{"formula": "reduced-density amorphous InGaZnO4 (ρ = 5.24 g cm⁻³)", "case": "11 non-hydroxyl O atoms (those within 4 Å of the defect) at interstitial H (charge -1; as a hydroxyl; nearest metals Zn at 2.6 Å, In at 2.7 Å, In at 2.7 Å, Ga at 3.0 Å and Ga at 3.3 Å)", "xc": "DFT (r2SCAN)", "remark": "not checked against measurements; a learned potential made the glass; metals trap two of the electrons, and in HSE06 such forms are almost never as stable as charge +1; includes a lasting rearrangement of the glass; without the cell's charged background, about 0.2 eV higher per unit of positive charge", "mean initial-state O 1s binding-energy shift (relative to the same atoms without the defect) [eV]": -0.06}